Computed values

YZnAl in Ima2 | r2SCAN meta-GGA | E_f: -0.51 eV atom⁻¹